Calculated properties

Crystal & Space group & Method & Result \\
\hline
Ge$_3$NiPt$_2$Ti$_3$ & Imm2, no. 44 & DFT (PBEsol) & shear modulus (Hill average) 70.58 GPa; Young's modulus (Hill average) 185.2 GPa; Poisson's ratio (Hill average) 0.312; longitudinal speed of sound in a polycrystal 5.322 km/s; transverse speed of sound in a polycrystal 2.784 km/s \\
SrCaZn2Cl8 & I-4 & DFT (PBEsol) & shear modulus (Hill average) 14.83 GPa; Young's modulus (Hill average) 39.56 GPa; highest zone-centre vibration of the computed cell 289.7 cm⁻¹; energy of mixing from SrZnCl4 and CaZnCl4 in the I41/a structure 2.764 meV/atom; Poisson's ratio (Hill average) 0.334; longitudinal speed of sound in a polycrystal 4.330 km/s \\
Ag$_2$Mg$_2$Sn$_2$Sr & R-3m, no. 166 & MACE-MPA-0 (machine-learned potential) & shear modulus (Hill average) 17.71 GPa; Young's modulus (Hill average) 45.95 GPa; elastic constant C11 77.45 GPa; elastic constant C12 27.83 GPa; elastic constant C13 17.79 GPa; elastic constant C33 62.62 GPa \\
Ta4W3 & Cm & EAM (force field) & shear modulus (Hill average) 97.58 GPa; Young's modulus (Hill average) 257.0 GPa; Poisson's ratio (Hill average) 0.317; longitudinal speed of sound in a polycrystal 4.516 km/s; transverse speed of sound in a polycrystal 2.339 km/s; elastic Debye temperature 303.4 K \\